r²SCAN predicts that Cd substituting for Al in Ag3Al [C2/m] (1 in 8) has a lattice parameter a of 5.766 Å, a unit-cell edge length b of 5.759 Å, a lattice parameter c of 8.594 Å, an average bond length at the dopant site (12 nearest neighbors) of 2.919 Å and a relative variation of the volume per atom of 1.047 %. HSE12s predicts that the La2Zr3Zn2 (11-20) surface [#160] (12.7 Å film) has a near-Fermi-level density of states (DOS, window half-width ≈ 0.2 eV) of 0.764 states/eV per atom. GAM predicts that Na substituting for Pt (site 3 of 3) in Pt3Al [P4/mbm] (4.17% Na) has a near-Fermi-level density of states (DOS, window half-width ≈ 0.4 eV) of 0.533 states/eV per atom. r²SCAN+SOC gives the W2NiP3 (100) surface [#12] (6.1 Å film) a workfunction of 4.61 eV. HSE predicts that a Ga-on-Sn substitution (Ga_Sn) in Zr6AuSn [#200] (1 in 4) has a near-Fermi-level density of states (DOS, window half-width ≈ 0.4 eV) of 0.647 states/eV per atom. SevenNet-l3i5 (machine-learned potential) gives TaTi2Ni3Al18 [C2] (remark: doubtful: it relaxed to a cell whose proportions differ from the given one's by over 8%) a mixing enthalpy with respect to C2 TiNiAl6 and C2 TaNiAl6 of -0.396 meV/atom. r²SCAN predicts that ZrAuAl [#216] has a polycrystalline longitudinal sound velocity of 4.971 km/s, a transverse elastic wave velocity in the polycrystal of 2.674 km/s and a Debye characteristic temperature from elastic data of 323.4 K. HSE gives neutral interstitial O (O_i) in In2Ga5As6Sb [#160] (42-atom cell) a computed widest band gap in the vicinity of the Fermi level of 0.445 eV and a computed gap between the highest occupied and lowest unoccupied levels of 0.445 eV. SOGGA gives ordered Sn0.8Ge0.2Se2 [#164] a computed gap between the highest occupied and lowest unoccupied levels of 0.092 eV. r²SCAN+D3(BJ) gives a Sb-on-Te substitution (Sb_Te) in Hf3S3Se2Te [#156] (1 in 4) an energy of substitution of 1.42 eV. HSE predicts that a F-on-O substitution (F_O) (next to 1 H and 1 P) in ferroelectric rubidium dihydrogen phosphate [#43] (1 in 16) (remark: doubtful: it includes the strain energy of another functional's geometry) has an energy of substitution of 3.30 eV. GGA-PBEsol gives the Au5Cu2 (110) surface [#15] (8.9 Å film) a workfunction of 5.09 eV. r²SCAN predicts that V2CoPd [#123] has a lattice parameter a of 2.616 Å, a lattice parameter c of 7.386 Å, a calculated density of 8.780 g/cm3, an average distance from each atom to its closest neighbor of 2.533 Å and a minimum nearest-neighbour distance of 2.506 Å. TM predicts that the ScHfTi2Sb2 (100) surface [#107] (3.9 Å film) has a near-Fermi-level density of states (DOS, window half-width ≈ 0.2 eV) of 1.836 states/eV per atom. r²SCAN+D3(BJ) gives a Rb-on-K substitution in rock-salt potassium hydride (sublattice concentration 1/16) (remark: doubtful: it includes the strain energy of another functional's geometry) an energy of substitution of 0.11 eV. HSEsol+SOC predicts that the Ta3TiC2Sn2 (11-20) surface [#156] (6.4 Å film) has a workfunction of 4.16 eV. r²SCAN gives Al2TaNbO8 [#3] an atomic volume of 10.0 Å³ per atom. r²SCAN predicts that Ti2WAl [#225] has an atomic volume of 15.9 Å³ per atom. GGA-PBEsol gives an Ag-on-Ti substitution (Ag_Ti) in titanium disilicide (TiSi2) [#153] (1 in 9) an energy of substitution of 3.04 eV. HSE predicts that neutral Mo on the Ru site (Mo_Ru) in Mo3Ru [#223] (32-atom cell, Ru-rich) (remark: doubtful: it includes the strain energy of another functional's geometry) has a defect formation enthalpy ΔH_f of -0.08 eV. rVV10 gives a neutral vacant Te site (Va_Te) in TeAsI [#11] (24-atom cell, from the pure elements) a defect formation enthalpy ΔH_f of 1.33 eV. vdW-DF3-opt2 predicts that Ga15CoN16 [#229] has a computed gap between the highest occupied and lowest unoccupied levels of 0.085 eV. GGA-PBEsol predicts that YSc2CuAl3Ge2 [#38] has an atomic volume of 17.7 Å³ per atom. r²SCAN predicts that Mg3InAlO6 [#160] has a lattice parameter a of 3.280 Å and a lattice parameter c of 40.39 Å.